DFT results

monoclinic arsenic selenide (As<sub>2</sub>Se<sub>3</sub>) (C2/m), +3% uniaxial strain along [100]
functional: HISS
calculated band gap: 1.35 eV
measured: unstrained As2Se3 (amorphous): optical gap = 1.8 eV (bulk glass)

rhombohedral ordered Ge<sub>0.4</sub>Si<sub>0.6</sub> (R3m)
functional: HSE
calculated band gap: 1.06 eV

CdPb3S3Se (Pmmm)
functional: optB88-vdW
remark: doubtful: the gap is so narrow that the bands may be crossed or inverted
calculated band gap: 0.04 eV

trigonal TaWSe<sub>2</sub>Te<sub>2</sub> (P3m1)
functional: GGA-PBEsol
calculated band gap: 0.00 eV

tetragonal YAg<sub>2</sub>Zn<sub>2</sub> (I4/mmm), +2.4% biaxial strain in the (110) plane, other dimensions held
functional: HSEsol
calculated band gap: 0.00 eV

tetragonal CaZr<sub>2</sub>Ir<sub>2</sub> (I4/mmm), +3% biaxial strain in the (001) plane, other dimensions held
functional: HSE
calculated band gap: 0.00 eV

rhombohedral Rb<sub>3</sub>NbSeTe<sub>3</sub> (R3m), +1.2% biaxial strain in the (0001) plane
functional: GW (G0W0 from r2SCAN)
calculated band gap: 2.69 eV

tetragonal GdTeSe<sub>2</sub>O (P4/nmm)
functional: PBEsol+U
calculated band gap: 0.00 eV

zinc-blende Si<sub>0.5</sub>Ge<sub>0.5</sub>
functional: GFN1-xTB (tight binding)
calculated band gap: 0.34 eV
measured: Si0.5Ge0.5 (alloy, amorphous): optical gap = 1.45 eV (film, hydrogenated a-Si,Ge:H, about 50 at.% Ge, glow discharge, Tauc plot)

trigonal TiVW (P3m1)
functional: LDA
calculated band gap: 0.00 eV

rhombohedral In<sub>2</sub>Ga<sub>3</sub>As<sub>3</sub>P<sub>2</sub> (R3m)
functional: HSE
calculated band gap: 0.81 eV

rhombohedral Ba<sub>3</sub>Sc<sub>4</sub>O<sub>9</sub> (R3), on the lattice of Ba3Lu4O9
functional: GGA-PBEsol
calculated band gap: 3.28 eV

rhombohedral Na<sub>4</sub>ZnAs<sub>2</sub> (R-3m), -0.8% biaxial strain in the (0001) plane
functional: r2SCAN0
calculated band gap: 2.11 eV

tetragonal YScIn<sub>2</sub>N<sub>4</sub> (P4mm), -1% biaxial strain in the (001) plane
functional: HSE
calculated band gap: 1.67 eV

cubic IrRhZnAl (F-43m), -2.4% biaxial strain in the (110) plane
functional: OFR2
calculated band gap: 0.00 eV

Lu2BiAsO8 (C2), +2.4% biaxial strain in the (001) plane
functional: r2SCAN+rVV10
remark: doubtful: the cells may differ in a second way, such as a distortion that only some of them made, so their differences needn't come from the stated change
calculated band gap: 1.87 eV

monoclinic ZnTeO<sub>4</sub> (P2/c), +1.2% biaxial strain in the (010) plane
functional: DD-PBE0+SOC
calculated band gap: 3.41 eV

trigonal VTa<sub>3</sub>Nb<sub>2</sub>C<sub>6</sub> (P3m1), on the lattice of HfTa3Nb2C6
functional: r²SCAN
calculated band gap: 0.00 eV

monoclinic SnPbGe<sub>4</sub> (Cm)
functional: LDA
calculated band gap: 0.00 eV

hexagonal Pd<sub>2</sub>AuZn<sub>6</sub> (P-62m)
functional: rev-vdW-DF2
calculated band gap: 0.00 eV

tetragonal CaAgGa<sub>3</sub> (I-4m2), on the lattice of CaMgGa3
functional: r²SCAN
calculated band gap: 0.00 eV

Cu2ZnSiS2Te2 (C2)
functional: HSE
calculated band gap: 1.80 eV

trigonal Zr<sub>3</sub>S<sub>4</sub>Se<sub>2</sub> (P31m)
functional: LDA
calculated band gap: 0.27 eV

rhombohedral YZnSbS (R-3m)
functional: LDA
calculated band gap: 0.00 eV

tetragonal LiNaMoO<sub>4</sub> (I-4)
functional: r2SCAN50
calculated band gap: 9.44 eV

hexagonal Zr<sub>2</sub>N<sub>2</sub>Te (P6<sub>3</sub>/mmc), +1% biaxial strain in the (0001) plane
functional: r2SCAN+rVV10
calculated band gap: 0.00 eV

ordered GeS₀.₂₅Se₀.₂₅Te₀.₅ (#160), -1% biaxial strain in the (0001) plane
functional: HSE
calculated band gap: 0.43 eV

BaTiPb2O6 (P4mm)
functional: HSE
calculated band gap: 1.40 eV

In3Al4P4As3 (R3m)
functional: r²SCAN
calculated band gap: 1.04 eV

tetragonal ordered SnS<sub>0.4</sub>Se<sub>0.6</sub> (I4/mmm)
functional: GGA-PBEsol
calculated band gap: 0.00 eV

TaZrC2 (Pmmn)
functional: HSE12s+SOC
calculated band gap: 0.00 eV

LaLuAg2O2 (Imma)
functional: HSE
calculated band gap: 0.00 eV